Calculated properties

| crystal | case | theory | remark | initial-state Ga 1s core-level binding energy shift relative to the Ga average in the defect-free film [eV] | initial-state chemical shift of the Ga 1s XPS binding energy from the same atom's defect-free value [eV] |
|---|---|---|---|---|---|
| a-In–Ga–Zn–O with cation ratio In:Ga:Zn = 1:3:2 | Ga atom (bonded to 4 O; 3.49 Å from the defect) at an O vacancy (charge 0; the missing O was bonded to 3 Ga; nearest metals Ga at 1.4 Å, Ga at 1.6 Å, Ga at 3.3 Å, Zn at 3.3 Å and Zn at 3.3 Å) | r²SCAN | not checked against measurements; a learned potential made the glass; with the core hole its sign may differ | 0.01 | -0.13 |
| am-InGaZnO4 | Ga atom (bonded to 4 O; 3.57 Å from the defect) at an O vacancy holding two H (charge +2; as one H on metal and a hydroxyl; the missing O was bonded to 3 In and 1 Zn; nearest metals In at 1.8 Å, Zn at 2.0 Å, In at 2.4 Å, In at 2.6 Å and Ga at 3.5 Å) | r²SCAN | not checked against measurements; a learned potential made the glass; includes a lasting rearrangement of the glass; without the cell's charged background, about 0.2 eV higher per unit of positive charge; with the core hole its sign may differ | -0.47 | -0.05 |
| amorphous Ga-Zn oxide (Ga:Zn = 2:1) | Ga atom (with a share of the trapped electrons; neighbours O at 1.91, 1.92 and 1.94 Å; nearest metal Ga at 2.40 Å; 2.02 Å from the defect) at an O vacancy holding one H (charge -1; as H on metal; the missing O was bonded to 2 Ga and 1 Zn; nearest metals Ga at 1.3 Å, Ga at 2.0 Å, Zn at 2.1 Å, Ga at 3.1 Å and Ga at 3.3 Å) | r²SCAN | not checked against measurements; a learned potential made the glass; metals trap two of the electrons, and in HSE06 such forms are almost never as stable as charge +1; without the cell's charged background, about 0.2 eV higher per unit of positive charge; with the core hole its sign may differ | 0.25 | 0.12 |
| a-In–Ga–Zn–O with cation ratio In:Ga:Zn = 1:4:1 | Ga atom (neighbours O at 1.84, 1.90, 1.94, 1.96 and 2.03 Å; nearest metal Ga at 2.92 Å; 2.51 Å from the defect) at interstitial H (charge +1; as a hydroxyl; nearest metals Ga at 2.5 Å, Ga at 2.5 Å, Ga at 2.7 Å, Ga at 2.7 Å and Ga at 2.8 Å) | r²SCAN | not checked against measurements; a learned potential made the glass; without the cell's charged background, about 0.2 eV higher per unit of positive charge; with the core hole its sign may differ | 0.24 | 0.66 |